Computed values

Ca$_2$Mg$_2$CuP$_3$ [P6$_3$/mmc, #194], hole transport; r2SCAN+SOC (remark: The undoped crystal's own electrons and holes change the coefficient by 10 μV/K or more up to 10¹⁹ per cm³ at 900 K, and the second set's often at heavier doping and lower temperature too. Those values hang on the gap, and on giving electrons and holes the same relaxation time. r2SCAN usually makes a gap too narrow. HSE06 gives these bands a gap of 1.15 eV); Seebeck coefficient α for a doping density of 1e+18/cm³ at 300 K 486 μV K⁻¹; Seebeck coefficient α for a doping density of 1e+19/cm³ at 300 K 292 μV K⁻¹; Seebeck coefficient α for a doping density of 1e+20/cm³ at 300 K 119 μV K⁻¹; Seebeck coefficient α for a doping density of 1e+21/cm³ at 300 K 15 μV K⁻¹